First-principles data

Al6NP2As3 [Cm] / r2SCAN+D3(BJ) / mean electron effective mass 0.24 electron masses
litharge (lead monoxide) / rev-vdW-DF2 / mean electron effective mass 0.32 electron masses
ordered Sn0.75Ge0.25Se2 [P-3m1], 2D form, 2 layers / PBE+D3(BJ) (remark: doubtful: the gap is so narrow that the bands may be inverted) / mean electron effective mass 0.33 electron masses
ordered In0.2Ga0.4Al0.4P [Imm2] / GGA-PBEsol / mean electron effective mass 0.34 electron masses